Calculated properties

AgMnSe₂ (space group R3m, No. 160) | DFT (PBEsol) (remark: not the ground state) | lowest optical phonon at the zone centre (negative if imaginary) 50.32 cm⁻¹
BaCaZn₂Sn₂ (space group P3̄m1, No. 164) | DFT (PBEsol) | lowest optical phonon at the zone centre (negative if imaginary) 21.53 cm⁻¹